one-shot HSE06 on r2SCAN+rVV10 orbitals and geometries run on a free-standing (011) film of 8 cation layers cut from polar orthorhombic (Pca21) ZrO2, polar axis c, 1×2 cell, with 3 × (F⁻ added on the positive face and O replaced by F on the negative face) per 76 Å² cell (remark: this method missed its lab check; it may have no barrier to the lower form; only metastable; the k-mesh can miss a band edge) finished: ionization energy from the bulk VBM at the positive polar surface = 8.21 eV, IP (bulk VBM, P⁻ surface) = 7.78 eV
r2SCAN+rVV10 run on a free-standing (011) film of 8 cation layers cut from polar orthorhombic (Pca21) Hf0.5Zr0.5O2, polar axis c, Hf and Zr in alternate planes, at -3% biaxial strain, bare, faces named by its polarization as cut (remark: not checked against measurements; the film left that phase as it relaxed, and what it became depends on the search; the k-mesh can miss a band edge) finished: ionization potential (IP) on the positive-polarization side = 5.93 eV, ionisation energy I of the surface with negative bound charge = 5.93 eV, electron affinity (EA) on the face with positive polarisation charge = 2.02 eV, electron affinity (EA) on the face with negative polarisation charge = 2.02 eV, computed band-gap energy (counting any surface states) = 3.9 eV
HSE06 on r2SCAN+rVV10 geometries run on a free-standing (001) film of 6 cation layers cut from tetragonal (P42/nmc) HfO2, indexed on a 3.6 × 3.6 × 5.2 Å cell, at -1.5% biaxial strain, bare (remark: not checked against measurements; the k-mesh can miss a band edge) finished: ionisation energy (mean of both faces) = 8.63 eV, EA (average of both surfaces) = 3.12 eV, computed band-gap energy (counting any surface states) = 5.5 eV